1. NiSb (10-10) with a MoN (10-11) overlayer: r2SCAN+rVV10 work of separation 1.60 J/m^2, d_min (film–substrate) 2.28 Å, work function difference (MoN minus NiSb) -0.912 eV
2. Al0.5La0.5O0.91N0.39/GaN: r2SCAN with hybrid band edges (remark: a learned potential made the glass; this method failed a lab check: barrier for electrons) conduction band offset (CBO, Al0.5La0.5O0.91N0.39 minus GaN) 1.50 eV